DFT results

- regular Hf-O bond near the interface of an orthorhombic Hf₀.₅Zr₀.₅O₂(100) film on amorphous Al₂O₃, 0.0 Å into the amorphous Al2O3 from interface 1, total charge 0, reaction: among the atoms of Hf-O + H2O, a step that breaks Al-O, Al-O, Al-O and O-H and forms Zr-O, Hf-O, Al-O, Al-O, Al-O and O-H: r2SCAN+rVV10 (remark: one path at one site in one model; a more direct path may be much lower; not checked against measurements) TS energy referenced to the separated reactants, neutral site and gas-phase H₂O 0.64 eV